Simulation summary

TASK gives interstitial H near the interface of SiO2 on Ge(001) (0.4 Å into the amorphous SiO2 from interface 2, bonded to 1 O at charge +1, bonded to 1 O at charge -1) (remark: one site in one model; includes a wider rearrangement of the stack; its rebonding leaves an atom further out short of a bond; the H stays a proton, with its electrons on the stack's own atoms; its depth differs with its charge; the same calculation in HSE06 missed its lab check) an ε(+1/-1) − E_VBM, Ge of 0.33 eV.

r²SCAN-D4//ωB97X-D3(BJ) predicts that gaseous CoH(PF3)3 has a ΔEST (triplet minus singlet) of 40.8 kJ mol⁻¹.